When substitutional Zr at a site 2.3 Å below the Pt(111) surface is calculated with rev-vdW-DF2 (remark: this method missed its lab check on pure metals), the substitution energy (Zr taken from solid Zr, Pt returned to solid Pt) is -4.86 eV and the segregation energy (from the like site 4.6 Å deep, negative if this site is favored) is -0.47 eV.
When a Cl atom (bonded to In; one of 3 alike) of intact adsorbed InCl3 on (0001) face of low quartz (α-SiO2), terminated by geminal silanols at 9.7 per nm² (at a coverage of 0.70/nm²) is calculated with r²SCAN on r²SCAN+rVV10 geometries, the Bader charge of Cl (ground state) is -0.58 e, the Bader charge of Cl (with the core hole, counting its charge) is 0.11 e, the adsorbate's gain of Bader electrons with the core hole (which overstates the charge transfer) is 0.09 and the range of the initial-state Cl 2p3/2 shifts over the like atoms (highest less lowest) is 0.22 eV.
We ran a mean-field microkinetic model on RPBE//rev-vdW-DF2 (worse than guessing on published processes) on two-step thermal ALD of PtSi on the Si termination of PtSi(011) (axis convention b < a < c) with the Pt(CH2CHCH2)2 half-cycle followed by the Si3H8 half-cycle (doses: 10 Pa for 2 s then 100 Pa for 10 s, with 5 s purges) (remark: this model missed its lab check; growth from the precursor alone may be false; the model has no sink for the precursor's carbon, so any that stays limits growth; saturation is unsure, as dense layers rebuild the surface; no growth of PtSi; that may be false, as this functional puts deposition too far uphill) and found that its net Pt growth per cycle (200 °C) is 0.0064 atoms/nm² and its net Si growth per cycle (200 °C) is 0.00 atoms/nm².
When a defect pair of a Ca substitutional on Hf and a Ta substitutional on Hf in monoclinic hafnium oxide (charge 0, spin 1/2, about C1 symmetry, nucleus: Hf with 7 O at 2.04 to 2.26 Å, 3.98 Å from the atom with the most spin) is calculated with r²SCAN on HSE06 geometries (remark: this charge is never the stable one; the isotropic part lacks core polarization), the isotropic ¹⁷⁷Hf hyperfine coupling a is 5.04 MHz and the axial ¹⁷⁷Hf hyperfine coupling b (A∥ = a + 2b) is 3.39 MHz.